DFT results

## reaction Al(iPr-amd)(CH3)2* → Al(CH3)2* + iPr-amd* on Al/Cu-terminated θ-CuAl2(101), iPr-amd: N,N'-diisopropylacetamidinate
rev-vdW-DF2 results
remark: this method puts whole depositions too far uphill
ΔE of reaction with adsorbates at infinite separation: -0.01 eV

## InGaZnO₄ in the amorphous phase, Zn atom (bonded to 4 O; to 5 O without the defect; 2.50 Å from the defect) at an O vacancy with one H 4.2 Å away (charge -1; as H on metal; the missing O was bonded to 2 In, 1 Ga and 1 Zn; the metals nearest to the vacant site are In at 1.6 Å, In at 2.0 Å, Zn at 2.2 Å, Ga at 3.3 Å and Ga at 3.4 Å)
r²SCAN results
remark: such values missed their lab check; a learned potential made the glass; metals trap two of the electrons, and in HSE06 such forms are almost never as stable as charge +1
⁶⁷Zn quadrupolar coupling constant C_Q: 35.6 MHz
quadrupolar asymmetry: 0.56

## gallium zinc oxide (amorphous, 5 Ga per 1 Zn), O atom (bonded to 3 Ga; 3.58 Å from the defect) at an O vacancy holding one H (charge +1; as H on metal; the missing O was bonded to 3 Ga; nearest metals Ga at 1.6 Å, Ga at 1.9 Å, Ga at 3.0 Å, Ga at 3.2 Å and Ga at 3.6 Å)
r²SCAN results
remark: such values missed their lab check; a learned potential made the glass; includes a lasting rearrangement of the glass; the sign means little, as η is near 1
C_Q (e²qQ/h) of ¹⁷O: 5.02 MHz
quadrupolar asymmetry: 0.90

## Ru (Fm3̄m), in compression along [100], other stresses relaxed
r²SCAN results
remark: run without spin, though a magnetic state lies lower at the highest stress; past the first instability in r2SCAN
strain energy at 16% compressive strain: 436.5 meV/atom

## OH-terminated amorphous SiO₂ (4.1 OH nm⁻²), band of the Si-O stretch of O bonded to Hf and Si (mixed with the bend of OH bonded to Hf and Si; the higher in wavenumber of 2 such; one mode per cell) at the reacting site after the step O-H* + O-Hf(OH)3* → (O)2Hf(OH)2* + H2O (earlier: HfCl4 binds at O-H and loses Cl as HCl, then H2O replaces the grafted group's Cl with OH, releasing HCl (three times)), 1.5 nm² cell
PBEsol results
remark: one small patch, and a learned potential made the glass; the product may have lower forms
mean bond length ⟨r⟩ of the stretching bonds: 1.612 Å

## ZrSi₂ (Cmcm), Mg impurity, rich limits set by the pure elements or spontaneous vacancies, ignoring other compounds
RPBE on r²SCAN geometries results
remark: the same calculation in r2SCAN missed its lab check
activation energy for Si-vacancy-mediated diffusion at equilibrium under Zr-rich conditions, referenced to the most stable site: 1.16 eV
Q (V_Si mechanism, equilibrium, Si-rich, from the most stable site): 1.99 eV

## protolytic elimination of HCl from SnHCl + H₂ to form SnH₂ in the gas phase
ωB97M-V//ωB97X-D3(BJ) results
enthalpy change from reactants to products at 298 K: 121.2 kJ/mol
molar Gibbs energy change on reaction at 100 °C and a pressure of 1 bar: 116.7 kJ/mol
molar Gibbs energy change on reaction at 200 °C and a pressure of 1 bar: 115.8 kJ/mol
molar Gibbs energy change on reaction at 300 °C and a pressure of 1 bar: 115.0 kJ/mol
molar Gibbs energy change on reaction at 400 °C and a pressure of 1 bar: 114.3 kJ/mol

## hydroxylated α-Al₂O₃(0001) (15.3 bridging OH/nm²), band of the antisymmetric deformation of CH3 bonded to Al (4 modes per cell) at the reacting site after the step O-SiMe3* + AlMe3 → O-AlMe2* + SiMe4 (earlier: SiMe3(NMe2) binds at O-H and loses NMe2 as HNMe2), 1.4 nm² cell
r²SCAN+rVV10 results
remark: not checked against measurements; the product may have lower forms
infrared intensity per cell for polarization perpendicular to the surface: 4.4 km/mol

## BN (F-43m), Si on B's site at the perfect screw dislocation, Burgers vector 1/2⟨110⟩, line along ⟨110⟩, lowest core structure found, one defect per 10.2 Å of line
r²SCAN results
remark: this method missed its lab check in Si
binding energy to the dislocation (positive = attractive) at a Fermi level 1.66 eV above the VBM: 1.00 eV
binding energy to the dislocation (positive = attractive) at a Fermi level 3.68 eV above the VBM: 2.31 eV

## wurtzite AlN (P63mc), Ca on Al's site next to Ti on Al's site, charge -1, spin 1/2, about Cs symmetry, nucleus: Ti with 4 N at 1.90 to 2.05 Å, part of the defect and with the most spin
DD-PBE0 on HSE06 geometries results
remark: transition-metal guests' couplings missed their lab check; the orbital term is left out, and may be large
⁴⁷Ti anisotropic hyperfine coupling b (A∥ = a + 2b): 15.8 MHz

## the reaction CH3Br* → CH3* + Br* on Si-terminated HfSi(210) (axes b < c < a)
RPBE//rev-vdW-DF2 results
remark: not checked against measurements
ΔE of reaction with adsorbates at infinite separation: -0.98 eV

## rhombohedral LaAlO3 (R-3c), Sr on La's site, with the pure elements as reservoirs
rev-vdW-DF2 with HSE06 band edges results
remark: not checked against measurements
formation energy ΔE_f with the Fermi level at the center of the bandgap: 1.70 eV
defect charge state q (E_F at midgap): -1 e